First-principles data

Cu substituting for Al at the Σ5 (210)[001] symmetric tilt grain boundary in CsCl-type NiAl (1.36 solute atoms per nm²) was studied in RPBE (remark: not checked against measurements), where its segregation energy from the same sort of site in bulk NiAl (negative if bound) (most stable site) equals -0.13 eV.